* ThIrSi$_{3}$ (No. 107), neutral argon at an interstitial site, under -2% of biaxial strain in the (001) plane (on the ordered crystal's own axes), 25-atom cell: DFT-PBEsol largest displacement of a host atom 0.386 Å
* Sc$_{2}$C (No. 166), neutral interstitial scandium, 36-atom cell: DFT (r2SCAN) largest displacement of a host atom 0.475 Å
* La2AuCu2 (P4/mbm), neutral Cu vacancy, 30-atom cell: DFT (r2SCAN) largest displacement of a host atom 0.172 Å
* Ag$_{2}$GaAlO$_{4}$ (No. 82), neutral hydrogen at an interstitial site, 32-atom cell: DFT (r2SCAN) largest displacement of a host atom 0.539 Å